The (010) face of orthorhombic InAgSe2 (17.1 Å film) was studied in LAK (remark: doubtful: it includes the strain energy of another functional's geometry), where its surface energy equals 0.4 J/m2.
Within DFT (r2SCAN), the (11-20) face of MoNbN2 (space group P63/mmc, No. 194) (4.3 Å film) is found to have a surface energy of 2.9 J/m2.
Within PET-OMAD-S (machine-learned potential), the (11-20) face of AlInNSb (space group P3m1, No. 156) (5.8 Å film) is found to have a surface energy of 0.4 J/m2.
Within SevenNet-l3i5 (machine-learned potential), the (110) surface of Nb2Rh3Zn (space group P4/mmm) (8.1 Å film) is found to have a surface energy of 1.6 J/m2.
Within DFT-PBEsol, the (010) face of ordered Ta0.5Nb0.5Co (space group P21/m, No. 11) (3.9 Å film) is found to have a surface energy of 2.7 J/m2.
The (010) face of ZnGePAs (space group Cc, No. 9) (7.8 Å film) was studied in DFT-PBEsol, where its surface energy equals 0.8 J/m2.
The (11-20) face of BiLi2RbCl6 (space group R-3, No. 148) (9.9 Å film) was studied in hybrid DFT (HSE06) (remark: doubtful: it includes the strain energy of another functional's geometry), where its surface energy equals 0.2 J/m2.
The (10-11) face of Al2Ni2Co (space group R-3m, No. 166) (9.1 Å film) was studied in DFT (r2SCAN) (remark: doubtful: the cells may differ in a second way, such as a distortion that only some of them made, so their differences needn't come from the stated change), where its surface energy equals 1.8 J/m2.
Within DFT (r2SCAN), the (100) face of SnCo2Zr2 (space group Cmmm, No. 65) (3.9 Å film) is found to have a surface energy of 1.9 J/m2.
The (010) face of roterbärite (BiPdCuSe3) (7.9 Å film) was studied in HSE12 (remark: doubtful: it includes the strain energy of another functional's geometry), where its surface energy equals 0.5 J/m2.
Within SG4, the (100) face of AlZn2SrSi (space group I4mm, No. 107) (4.2 Å film) (remark: doubtful: it includes the strain energy of another functional's geometry) is found to have a surface energy of 1.0 J/m2.
Within N12, the (0001) face of Co3La3Sb (space group P63/m, No. 176) (10.6 Å film) (remark: doubtful: it includes the strain energy of another functional's geometry) is found to have a surface energy of 1.0 J/m2.
The (110) surface of TiRuCoAl (space group F-43m) (10.4 Å film) was studied in r²SCAN+rVV10, where its surface energy equals 3.1 J/m2.
Within DFT-PBEsol, the (110) face of Ni2CoFe2Mn (space group P4/mmm, No. 123) (5.2 Å film) is found to have a surface energy of 2.6 J/m2.
The (11-20) face of AlPdMgBa (space group R3m, No. 160) (6.7 Å film) was studied in HSE12s (remark: doubtful: it includes the strain energy of another functional's geometry), where its surface energy equals 0.7 J/m2.
The (001) face of Co8Ir (space group I4/mmm, No. 139) (5.3 Å film) was studied in HSEsol (remark: doubtful: it includes the strain energy of another functional's geometry), where its surface energy equals 2.2 J/m2.
Within hybrid DFT (HSE06), the (10-10) face of Ga2Ni3Mn (space group P-3m1, No. 164) (3.5 Å film) (remark: doubtful: it includes the strain energy of another functional's geometry) is found to have a surface energy of 1.8 J/m2.
Within HISS, the (100) face of InAg2Au3 (space group Pmmn, No. 59) (9.6 Å film) (remark: doubtful: it includes the strain energy of another functional's geometry) is found to have a surface energy of 0.8 J/m2.
The (010) face of Pt2B (space group Fddd, No. 70) (8.6 Å film) was studied in MS1 (remark: doubtful: it includes the strain energy of another functional's geometry), where its surface energy equals 1.7 J/m2.
Within vdW-DF2, the (11-20) face of C40 TiSi2 (space group P6222, No. 180) (3.9 Å film) (remark: doubtful: it includes the strain energy of another functional's geometry) is found to have a surface energy of 1.4 J/m2.
Within DFT (r2SCAN), the (010) face of ordered Ga0.4Al0.6P0.8As0.2 (space group Imm2, No. 44) (7.8 Å film) is found to have a surface energy of 0.9 J/m2.
The (100) surface of BaFeCoP2 (space group I-4m2) (7.4 Å film) was studied in PET-OMat-S (machine-learned potential), where its surface energy equals 1.2 J/m2.
Within DFT-PBEsol, the (001) face of Bi5Sn2Sr4 (space group P2/m, No. 10) (9.9 Å film) is found to have a surface energy of 0.5 J/m2.
Within DFT (r2SCAN), the (11-20) face of HgLiRbF6 (space group P312, No. 149) (5.4 Å film) (remark: doubtful: it includes the strain energy of another functional's geometry) is found to have a surface energy of 0.2 J/m2.
Within hybrid DFT (HSE06), the (110) face of orthorhombic RuB2 (9.7 Å film) (remark: doubtful: it includes the strain energy of another functional's geometry) is found to have a surface energy of 2.4 J/m2.
Within PET-OMat-S (machine-learned potential), the (110) face of SnIn (space group I41/amd, No. 141) (6.9 Å film) is found to have a surface energy of 0.3 J/m2.
The (100) face of CaRbCl3 (space group I4/mcm, No. 140) (3.7 Å film) was studied in CHGNet 0.3.0 (machine-learned potential), where its surface energy equals 0.2 J/m2.
Within r²SCAN+SOC, the (100) face of MgBaAsF (space group P4/nmm, No. 129) (10.9 Å film) (remark: doubtful: it includes the strain energy of another functional's geometry) is found to have a surface energy of 0.8 J/m2.
The (110) face of MgSrBa2 (space group P4mm, No. 99) (12.0 Å film) was studied in BEEF-vdW (remark: doubtful: it includes the strain energy of another functional's geometry), where its surface energy equals 0.4 J/m2.
The (11-20) face of SnCuZr (space group P63mc, No. 186) (4.4 Å film) was studied in DFT (r2SCAN), where its surface energy equals 1.4 J/m2.
Within HSE12s, the (010) face of GeSiCSn (space group Pmm2, No. 25) (9.4 Å film) (remark: doubtful: it includes the strain energy of another functional's geometry) is found to have a surface energy of 1.3 J/m2.
The (100) face of ordered Ta0.125Nb0.875 (space group I4/mmm, No. 139) (9.2 Å film) was studied in DFT (r2SCAN), where its surface energy equals 2.3 J/m2.